{"compound": "cubic Sc2RuIn", "space_group": "No. 225", "method": "G0W0 from r2SCAN", "hot-electron lifetime at 2 eV (G0W0) [fs]": 6.6, "inelastic mean free path of electrons at 2 eV from one-shot GW [nm]": 1.8, "inelastic mean free path of electrons at 5 eV from one-shot GW [nm]": 0.5, "quasihole lifetime at 2 eV from one-shot GW [fs]": 5.7, "G0W0 hole inelastic mean free path at 2 eV [nm]": 1.0}
{"compound": "Ni3RuSi4", "space_group": "Pm", "method": "G0W0 from r2SCAN", "hot-electron lifetime at 2 eV (G0W0) [fs]": 9.4, "inelastic mean free path of electrons at 2 eV from one-shot GW [nm]": 5.4, "inelastic mean free path of electrons at 5 eV from one-shot GW [nm]": 1.8, "quasihole lifetime at 2 eV from one-shot GW [fs]": 9.5, "G0W0 hole inelastic mean free path at 2 eV [nm]": 1.1}
{"compound": "L12 ScAl3", "space_group": "Pm-3m", "method": "G0W0 from r2SCAN", "hot-electron lifetime at 2 eV (G0W0) [fs]": 11.0, "inelastic mean free path of electrons at 2 eV from one-shot GW [nm]": 5.6, "inelastic mean free path of electrons at 5 eV from one-shot GW [nm]": 1.1, "quasihole lifetime at 2 eV from one-shot GW [fs]": 10.1, "G0W0 hole inelastic mean free path at 2 eV [nm]": 7.6}
{"compound": "triclinic Cs3Te2Se2", "space_group": "No. 2", "method": "G0W0 from r2SCAN", "hot-electron lifetime at 2 eV (G0W0) [fs]": 3.3, "inelastic mean free path of electrons at 2 eV from one-shot GW [nm]": 0.8, "inelastic mean free path of electrons at 5 eV from one-shot GW [nm]": 0.94, "quasihole lifetime at 2 eV from one-shot GW [fs]": 1.4, "G0W0 hole inelastic mean free path at 2 eV [nm]": 0.3}
{"compound": "rhombohedral Ni4Be3Si", "space_group": "No. 166", "method": "G0W0 from r2SCAN", "hot-electron lifetime at 2 eV (G0W0) [fs]": 5.6, "inelastic mean free path of electrons at 2 eV from one-shot GW [nm]": 6.3, "inelastic mean free path of electrons at 5 eV from one-shot GW [nm]": 2.0, "quasihole lifetime at 2 eV from one-shot GW [fs]": 4.8, "G0W0 hole inelastic mean free path at 2 eV [nm]": 0.8}
{"compound": "Co8Ge", "space_group": "I4/mmm", "system": "start: r²SCAN", "method": "G0W0 from r2SCAN", "hot-electron lifetime at 2 eV (G0W0) [fs]": 2.42, "inelastic mean free path of electrons at 2 eV from one-shot GW [nm]": 1.4, "quasihole lifetime at 2 eV from one-shot GW [fs]": 4.5, "G0W0 hole inelastic mean free path at 2 eV [nm]": 0.6, "inelastic mean free path of electrons at 5 eV from one-shot GW [nm]": 1.2, "λ_maj/λ_min for electrons at 2 eV (G0W0)": 13.7}
{"compound": "cubic MgAg2Zn", "space_group": "No. 225", "method": "G0W0 from r2SCAN", "hot-electron lifetime at 2 eV (G0W0) [fs]": 16.3, "inelastic mean free path of electrons at 2 eV from one-shot GW [nm]": 18.6, "inelastic mean free path of electrons at 5 eV from one-shot GW [nm]": 4.7, "quasihole lifetime at 2 eV from one-shot GW [fs]": 10.0, "G0W0 hole inelastic mean free path at 2 eV [nm]": 11.6}
{"compound": "WMo3", "space_group": "Fm-3m", "method": "G0W0 from r2SCAN", "hot-electron lifetime at 2 eV (G0W0) [fs]": 12.3, "inelastic mean free path of electrons at 2 eV from one-shot GW [nm]": 6.1, "inelastic mean free path of electrons at 5 eV from one-shot GW [nm]": 1.6, "quasihole lifetime at 2 eV from one-shot GW [fs]": 14.5, "G0W0 hole inelastic mean free path at 2 eV [nm]": 7.5}
{"compound": "orthorhombic Sc2HfSe4", "space_group": "No. 65", "method": "G0W0 from r2SCAN", "hot-electron lifetime at 2 eV (G0W0) [fs]": 2.0, "inelastic mean free path of electrons at 2 eV from one-shot GW [nm]": 0.5, "inelastic mean free path of electrons at 5 eV from one-shot GW [nm]": 0.7, "quasihole lifetime at 2 eV from one-shot GW [fs]": 24.0, "G0W0 hole inelastic mean free path at 2 eV [nm]": 7.6}
{"compound": "PuNi3-type YIr3", "method": "G0W0 from r2SCAN", "hot-electron lifetime at 2 eV (G0W0) [fs]": 7.1, "inelastic mean free path of electrons at 2 eV from one-shot GW [nm]": 1.7, "inelastic mean free path of electrons at 5 eV from one-shot GW [nm]": 0.7, "quasihole lifetime at 2 eV from one-shot GW [fs]": 3.3, "G0W0 hole inelastic mean free path at 2 eV [nm]": 1.1}
{"compound": "orthorhombic Li3Sr3Ag", "space_group": "No. 44", "method": "G0W0 from r2SCAN", "hot-electron lifetime at 2 eV (G0W0) [fs]": 2.43, "inelastic mean free path of electrons at 2 eV from one-shot GW [nm]": 1.0, "inelastic mean free path of electrons at 5 eV from one-shot GW [nm]": 0.2, "quasihole lifetime at 2 eV from one-shot GW [fs]": 1.7, "G0W0 hole inelastic mean free path at 2 eV [nm]": 0.8}
{"compound": "tetragonal Ti3Pd2", "space_group": "No. 139", "system": "start: r²SCAN", "method": "G0W0 from r2SCAN", "hot-electron lifetime at 2 eV (G0W0) [fs]": 3.3, "inelastic mean free path of electrons at 2 eV from one-shot GW [nm]": 0.6, "quasihole lifetime at 2 eV from one-shot GW [fs]": 3.7, "G0W0 hole inelastic mean free path at 2 eV [nm]": 1.8, "inelastic mean free path of electrons at 5 eV from one-shot GW [nm]": 0.5}
{"compound": "orthorhombic TaBe", "space_group": "No. 63", "method": "G0W0 from r2SCAN", "hot-electron lifetime at 2 eV (G0W0) [fs]": 5.9, "inelastic mean free path of electrons at 2 eV from one-shot GW [nm]": 3.8, "inelastic mean free path of electrons at 5 eV from one-shot GW [nm]": 0.8, "quasihole lifetime at 2 eV from one-shot GW [fs]": 2.3, "G0W0 hole inelastic mean free path at 2 eV [nm]": 0.9}
{"compound": "orthorhombic Sc2CoP", "space_group": "No. 38", "method": "G0W0 from r2SCAN", "hot-electron lifetime at 2 eV (G0W0) [fs]": 4.8, "inelastic mean free path of electrons at 2 eV from one-shot GW [nm]": 1.1, "inelastic mean free path of electrons at 5 eV from one-shot GW [nm]": 0.3, "quasihole lifetime at 2 eV from one-shot GW [fs]": 3.3, "G0W0 hole inelastic mean free path at 2 eV [nm]": 0.4}
{"compound": "tetragonal Ag2CdZn", "space_group": "No. 123", "method": "G0W0 from r2SCAN", "hot-electron lifetime at 2 eV (G0W0) [fs]": 20.0, "inelastic mean free path of electrons at 2 eV from one-shot GW [nm]": 22.8, "inelastic mean free path of electrons at 5 eV from one-shot GW [nm]": 5.18, "quasihole lifetime at 2 eV from one-shot GW [fs]": 11.8, "G0W0 hole inelastic mean free path at 2 eV [nm]": 14.3}
{"compound": "tetragonal CuZnGa4", "space_group": "No. 140", "method": "G0W0 from r2SCAN", "hot-electron lifetime at 2 eV (G0W0) [fs]": 16.2, "inelastic mean free path of electrons at 2 eV from one-shot GW [nm]": 16.7, "inelastic mean free path of electrons at 5 eV from one-shot GW [nm]": 3.42, "quasihole lifetime at 2 eV from one-shot GW [fs]": 13.0, "G0W0 hole inelastic mean free path at 2 eV [nm]": 10.5}
{"compound": "orthorhombic Sr2Au3Sb", "space_group": "No. 44", "system": "start: r²SCAN", "method": "G0W0 from r2SCAN", "hot-electron lifetime at 2 eV (G0W0) [fs]": 8.7, "inelastic mean free path of electrons at 2 eV from one-shot GW [nm]": 3.7, "quasihole lifetime at 2 eV from one-shot GW [fs]": 5.9, "G0W0 hole inelastic mean free path at 2 eV [nm]": 2.7, "inelastic mean free path of electrons at 5 eV from one-shot GW [nm]": 0.9}
{"compound": "hexagonal Cu3In", "space_group": "No. 194", "method": "G0W0 from r2SCAN", "hot-electron lifetime at 2 eV (G0W0) [fs]": 13.8, "inelastic mean free path of electrons at 2 eV from one-shot GW [nm]": 15.1, "inelastic mean free path of electrons at 5 eV from one-shot GW [nm]": 4.2, "quasihole lifetime at 2 eV from one-shot GW [fs]": 19.2, "G0W0 hole inelastic mean free path at 2 eV [nm]": 3.1}
{"compound": "hexagonal ZrTi2N", "space_group": "No. 194", "method": "G0W0 from r2SCAN", "hot-electron lifetime at 2 eV (G0W0) [fs]": 4.0, "inelastic mean free path of electrons at 2 eV from one-shot GW [nm]": 1.0, "inelastic mean free path of electrons at 5 eV from one-shot GW [nm]": 0.3, "quasihole lifetime at 2 eV from one-shot GW [fs]": 2.5, "G0W0 hole inelastic mean free path at 2 eV [nm]": 0.6}
{"compound": "rhombohedral NaSr2Au4", "space_group": "No. 166", "method": "G0W0 from r2SCAN", "hot-electron lifetime at 2 eV (G0W0) [fs]": 4.1, "inelastic mean free path of electrons at 2 eV from one-shot GW [nm]": 1.98, "inelastic mean free path of electrons at 5 eV from one-shot GW [nm]": 0.7, "quasihole lifetime at 2 eV from one-shot GW [fs]": 6.9, "G0W0 hole inelastic mean free path at 2 eV [nm]": 3.6}
{"compound": "monoclinic RuGe2", "space_group": "No. 12", "method": "G0W0 from r2SCAN", "hot-electron lifetime at 2 eV (G0W0) [fs]": 11.2, "inelastic mean free path of electrons at 2 eV from one-shot GW [nm]": 5.8, "inelastic mean free path of electrons at 5 eV from one-shot GW [nm]": 2.0, "quasihole lifetime at 2 eV from one-shot GW [fs]": 13.1, "G0W0 hole inelastic mean free path at 2 eV [nm]": 3.8}
{"compound": "Li2HfAs2", "space_group": "P-3m1", "method": "G0W0 from r2SCAN", "hot-electron lifetime at 2 eV (G0W0) [fs]": 7.3, "inelastic mean free path of electrons at 2 eV from one-shot GW [nm]": 2.7, "inelastic mean free path of electrons at 5 eV from one-shot GW [nm]": 1.68, "quasihole lifetime at 2 eV from one-shot GW [fs]": 8.3, "G0W0 hole inelastic mean free path at 2 eV [nm]": 4.2}
{"compound": "orthorhombic ZrNb2H6", "space_group": "No. 71", "method": "G0W0 from r2SCAN", "hot-electron lifetime at 2 eV (G0W0) [fs]": 4.5, "inelastic mean free path of electrons at 2 eV from one-shot GW [nm]": 2.1, "inelastic mean free path of electrons at 5 eV from one-shot GW [nm]": 0.7, "quasihole lifetime at 2 eV from one-shot GW [fs]": 4.3, "G0W0 hole inelastic mean free path at 2 eV [nm]": 2.2}
{"compound": "tetragonal Mg4PdCu", "space_group": "No. 97", "method": "G0W0 from r2SCAN", "hot-electron lifetime at 2 eV (G0W0) [fs]": 8.2, "inelastic mean free path of electrons at 2 eV from one-shot GW [nm]": 7.2, "inelastic mean free path of electrons at 5 eV from one-shot GW [nm]": 1.9, "quasihole lifetime at 2 eV from one-shot GW [fs]": 10.2, "G0W0 hole inelastic mean free path at 2 eV [nm]": 4.8}
{"compound": "SrRh2", "space_group": "Fd-3m", "method": "G0W0 from r2SCAN", "hot-electron lifetime at 2 eV (G0W0) [fs]": 6.0, "inelastic mean free path of electrons at 2 eV from one-shot GW [nm]": 2.8, "inelastic mean free path of electrons at 5 eV from one-shot GW [nm]": 0.9, "quasihole lifetime at 2 eV from one-shot GW [fs]": 2.0, "G0W0 hole inelastic mean free path at 2 eV [nm]": 0.6}
{"compound": "cubic La2Rh3Bi2", "space_group": "No. 199", "method": "G0W0 from r2SCAN", "hot-electron lifetime at 2 eV (G0W0) [fs]": 10.5, "inelastic mean free path of electrons at 2 eV from one-shot GW [nm]": 1.6, "inelastic mean free path of electrons at 5 eV from one-shot GW [nm]": 0.5, "quasihole lifetime at 2 eV from one-shot GW [fs]": 5.7, "G0W0 hole inelastic mean free path at 2 eV [nm]": 0.51}
{"compound": "orthorhombic Ni2Ir", "space_group": "No. 63", "method": "G0W0 from r2SCAN", "hot-electron lifetime at 2 eV (G0W0) [fs]": 4.0, "inelastic mean free path of electrons at 2 eV from one-shot GW [nm]": 3.6, "inelastic mean free path of electrons at 5 eV from one-shot GW [nm]": 1.8, "quasihole lifetime at 2 eV from one-shot GW [fs]": 2.0, "G0W0 hole inelastic mean free path at 2 eV [nm]": 0.5}
{"compound": "MnP-type IrSi", "method": "G0W0 from r2SCAN", "hot-electron lifetime at 2 eV (G0W0) [fs]": 8.9, "inelastic mean free path of electrons at 2 eV from one-shot GW [nm]": 4.9, "inelastic mean free path of electrons at 5 eV from one-shot GW [nm]": 2.3, "quasihole lifetime at 2 eV from one-shot GW [fs]": 4.3, "G0W0 hole inelastic mean free path at 2 eV [nm]": 1.3}
{"compound": "B2 IrAl", "space_group": "Pm-3m", "method": "G0W0 from r2SCAN", "hot-electron lifetime at 2 eV (G0W0) [fs]": 6.2, "inelastic mean free path of electrons at 2 eV from one-shot GW [nm]": 6.7, "inelastic mean free path of electrons at 5 eV from one-shot GW [nm]": 3.9, "quasihole lifetime at 2 eV from one-shot GW [fs]": 16.4, "G0W0 hole inelastic mean free path at 2 eV [nm]": 12.1}
{"compound": "orthorhombic Y4Zn3Ga", "space_group": "No. 25", "system": "start: r²SCAN", "method": "G0W0 from r2SCAN", "hot-electron lifetime at 2 eV (G0W0) [fs]": 3.03, "inelastic mean free path of electrons at 2 eV from one-shot GW [nm]": 1.3, "quasihole lifetime at 2 eV from one-shot GW [fs]": 1.7, "G0W0 hole inelastic mean free path at 2 eV [nm]": 0.9, "inelastic mean free path of electrons at 5 eV from one-shot GW [nm]": 0.4}
{"compound": "tetragonal TaMo2Be2", "space_group": "No. 127", "method": "G0W0 from r2SCAN", "hot-electron lifetime at 2 eV (G0W0) [fs]": 12.3, "inelastic mean free path of electrons at 2 eV from one-shot GW [nm]": 4.5, "inelastic mean free path of electrons at 5 eV from one-shot GW [nm]": 1.0, "quasihole lifetime at 2 eV from one-shot GW [fs]": 6.2, "G0W0 hole inelastic mean free path at 2 eV [nm]": 1.4}